Computed values

When SiH₂CH₃ adsorbed on Ni/Si-terminated NiSi(111) precovered with 0.6 iPr-dad per nm² (1.54 nm² cell, iPr-dad: 1,4-diisopropyl-1,4-diazabutadiene) is calculated with optB88-vdW//rev-vdW-DF2 (remark: the same calculation in rev-vdW-DF2 missed its lab check on clean surfaces), the formation energy relative to CH₄(g), SiH₄(g) and H₂(g) is -0.79 eV.

When incoming O atom adsorbed on Ru(0001) with 11.8 F per nm² already on the surface (simulation cell of 1.02 nm² in the surface plane) is calculated with RPBE//rev-vdW-DF2 (remark: the same calculation in rev-vdW-DF2 missed its lab check on clean surfaces), the reaction energy of formation from gaseous H₂O and gaseous H₂ is 1.11 eV and the ΔΔE_ads vs. clean surface (positive = weaker binding) is 1.29 eV.